Task: estimate the r2SCAN result for Re2CoSi [F-43m] (remark: doubtful: it includes the strain energy of another functional's geometry).
Answer: formation enthalpy 0.02 eV/atom

Q: What does optB86b-vdW give for rhombohedral Cr2Se3 [R-3] (remark: doubtful)?
A: The electronic density of states near the Fermi level (within about 0.2 eV) is 0.175 states/eV per atom and the spin polarisation near the Fermi level is 98.59 %.